Computed values

r²SCAN+rVV10 with HSE06 band edges gives Ti vacancy in TiS3 (P21/m) a (-/2-) CTL above the VBM of 0.72 eV and a (-/2-) CTL below the CBM of 0.37 eV.
r2SCAN predicts that caesium tetrafluoroberyllate (P21/c) has a computed Eg of 7.30 eV.
r2SCAN gives the (111) surface of CsCl-type SmZn (Sm termination above Zn) an electron work function of 2.46 eV.
r2SCAN gives the (11-1) surface of CsSb2F7 (C2/c) (F termination above F) a computed Eg(surface) of 4.84 eV.
r2SCAN gives the (110) surface of distrontium stannate (P42/ncm) (Sr2SnO4 termination above O and, on the other side, O termination above Sr) a mean specific surface energy of 1.08 J/m2, a height of occupied surface states above the valence-band maximum (VBM) of 0.45 eV, a depth of empty surface states below the conduction band minimum of 0.63 eV and a mean tensile surface stress τ (in-plane average) of 1.1 N/m.
HSE06 gives hydrogen in an interstitial position (H(i)) in TiSn3O8 (Immm) (remark: further charges may be stable) an emission bandwidth at 300 K for hole capture by a center of charge 0 of 0.68 eV.
r2SCAN predicts that the (131) surface of SrIn (Fdd2) (ending in 2 Sr over In) has an electron work function of 2.74 eV.
PBE0 predicts that As on Si's site next to Mg on Si's site in α-quartz SiO2 (P3221) (remark: the host may rearrange around As_Si–Mg_Si(+1)) has a (+/0) CTL above the VBM of 1.78 eV.